Crystal & Space group & Case & Functional & Remark & Result \\
\hline
Ru & P6$_3$/mmc, no. 194 & ordered substitutional alloy with Mo occupying 1/16 of the Ru sites, charge-neutral Ru$_{15}$Mo cell with P$\bar{6}$m2 symmetry, under [0001] uniaxial tensile stress, remaining stresses zero & RPBE & not checked against measurements; earlier instabilities weren't tested; the pure host has one before its peak & theoretical tensile strength, taken at the first true-stress peak 39.2 GPa; engineering strain at the peak of the tensile stress–strain curve 11.2 % \\
hexagonal Co & P6$_3$/mmc, no. 194 & [0001] tensile test at a constant confining pressure of 8 GPa, other stresses relaxed, stress and strain measured from the hydrostatically compressed state & RPBE & not checked against measurements; in PBEsol an instability sets in before the peak & theoretical tensile strength, taken at the first true-stress peak 40.1 GPa; engineering strain at the peak of the tensile stress–strain curve 30 % \\
ZrN & Fm-3m & under a constant hydrostatic pressure of 8 GPa, in tension along [111], other stresses relaxed, stress and strain counted from the hydrostatic state & PBEsol & not checked against measurements; in r2SCAN an instability sets in before the peak & theoretical tensile strength, taken at the first true-stress peak 103.4 GPa; engineering strain at the peak of the tensile stress–strain curve 42.5 % \\
Ge & Fd$\bar{3}$m, no. 227 & ordered substitutional alloy with Sn occupying 1/16 of the Ge sites, charge-neutral Ge$_{15}$Sn cell with R3m symmetry, under [111] uniaxial tensile stress, remaining stresses zero & r2SCAN & not checked against measurements; earlier instabilities weren't tested & theoretical tensile strength, taken at the first true-stress peak 13.4 GPa; engineering strain at the peak of the tensile stress–strain curve 17.5 %; change in ideal tensile strength relative to the pure host -7.7 % \\